Computed values

orthorhombic PtNiCo₂La₂As₄ (space group C222) by DFT-r2SCAN (remark: doubtful) -> volume 18.4 Å³ per atom